At the GGA-PBEsol level, a copper-for-nickel substitution (4-fold site) in Ni₃S₄ (space group #141) (1 of 12 replaced) shows a density of states N(E) averaged over approximately EF ± 0.4 eV of 0.608 states/eV per atom.
At the rVV10 level, a neutral germanium vacancy (site 1 of 4) in Ge₄S₂SeTe (space group #6) (32-site supercell) shows an avg. 1NN radial relaxation around the defect (+ outward, − inward) of -0.139 Å and a displacement d_max of the most displaced host atom of 0.211 Å.
According to HSE06@PBE, Na₃Li₃Sb₂ (space group #156) has a computed band-gap energy of 1.51 eV.
At the r²SCAN level, a thin (111)-oriented layer of Au (≈7 Å thick, Au → Cu substitution at the outermost Au sites) shows a work function Φ of 4.65 eV.
According to GGA-PBE, a neutral nitrogen vacancy (site 2 of 4) in Sc₂InN₃ (space group #164) (36-site supercell) has a computed width of the largest electronic gap close to EF of 0.277 eV and a computed energy of the lowest unoccupied state relative to the highest occupied state of 0.000 eV.
According to PBE+D3(BJ), BiSbTe3 (space group P21/m) has a lattice constant a of 7.501 Å, a unit-cell edge length b of 4.327 Å, a length of lattice vector c of 10.36 Å, a mass per unit volume of 7.258 g cm⁻³, a mean nearest-neighbour distance of 3.034 Å and a lattice angle β of the conventional cell of 103.9 deg.
According to TPSS, a neutral B vacancy in AlB2-type TiB2 (space group P6/mmm) (24-atom cell, Ti-rich) (remark: doubtful: it includes the strain energy of another functional's geometry) has a defect formation enthalpy ΔHf of 2.03 eV.
At the GGA-PBE level, InGaBi₂ (space group #137) (remark: doubtful) shows a density of states N(E) averaged over approximately EF ± 0.2 eV of 0.263 states/eV per atom.
According to PBE+D3, an antimony-for-tin substitution (site 1 of 2) in Sn₂GeSiO₈ (space group #44) (1 of 8 replaced) (remark: doubtful: it includes the strain energy of another functional's geometry) has a substitution energy E_sub of 1.60 eV.
At the LDA level, titanium on a lattice site (11-fold site) in ω-Zr (with 11.1% titanium) shows a density of states N(E) averaged over approximately EF ± 0.4 eV of 1.081 states/eV per atom.
According to GGA-PBE, the (001) surface of diamond-cubic Ge (space group Fd-3m) (5.8 Å film, hydrogen-capped) has an E_vac − E_VBM of 5.13 eV.
At the HSE06@PBE level, the (100) surface of RbNaLi2O2 (space group Pmn21) (6.9 Å film) shows an E_vac − E_VBM of 4.16 eV.
According to GGA-PBEsol, Mg₅Pb (space group #155) (remark: doubtful) has a density of states N(E) averaged over approximately EF ± 0.4 eV of 0.473 states/eV per atom.
At the MACE-MPA-0 (machine-learned potential) level, the (101) surface of La2Pd2Cd (space group P4/mbm) (7.0 Å film) shows a surface formation energy of 0.90 J/m2.
At the EAM (force field) level, CoAl₆ (space group #139) shows a bulk modulus B of 81 GPa.
According to PW91, neutral antisite titanium on the zirconium sublattice in TiZrN₂ (space group #166) (28-atom simulation cell, with respect to the elemental phases) (remark: doubtful: it includes the strain energy of another functional's geometry) has a defect formation enthalpy ΔHf of 0.00 eV.